Simulation summary

monoclinic Ag5Al4Ga2 [C2/m, #12] by r²SCAN => nearest-neighbour bond length d(Ag–Ga) 2.57 Å, NN Al–Al separation 2.67 Å, nearest-neighbour bond length d(Ag–Al) 2.70 Å, nearest-neighbour bond length d(Ga–Al) 2.73 Å
α-Co2O4Si by r2SCAN+U => ⟨V_Bader⟩(Co) 9.5 Å3, ⟨V_Bader⟩(Si) 2.9 Å3, ⟨V_Bader⟩(O) 13.1 Å3
monoclinic FRbS2Th [P21/m, #11] by r2SCAN + SOC => valence-band spin splitting Δ_v 0.00 meV, k-linear spin-splitting coefficient of the valence band 0.00 eV Å, conduction-electron spin splitting 0.00 meV, CB spin-splitting coefficient α 0.00 eV Å
triclinic C8H15NO6 [P1, #1] by r2SCAN+rVV10 => calculated smallest direct gap 4.00 eV